Computed values

Sr5In4Sn (P4/mmm, #123) / r2SCAN / states at Fermi level with spin-orbit coupling: 0.50 per eV per atom
AlIr2O6 (P321, #150) / r2SCAN / states at Fermi level with spin-orbit coupling: 0.39 per eV per atom / cohesive energy with spin-orbit coupling: 5.26 eV/atom
CaMgPtGa (Cmc21, #36) / r2SCAN / states at Fermi level with spin-orbit coupling: 0.39 per eV per atom
Ca2RhAu (P4/mmm) / r2SCAN / states at Fermi level with spin-orbit coupling: 0.32 per eV per atom